Computed values

TlBr (thallium(I) bromide) [Cmcm] by r2SCAN+rVV10 → rate of change of the band gap with pressure -132 meV/GPa, calculated hydrostatic deformation potential of the gap (dE_g/dlnV) 2.95 eV, calculated V(∂E_g^dir/∂V) 2.11 eV, bulk modulus under hydrostatic loading 22.3 GPa; vs measured: TlBr (Pm-3m): bulk modulus = 22.4 GPa
TlAg₆F₁₂ [R3̄] by r2SCAN meta-GGA → net magnetization 0.16 μ_B/atom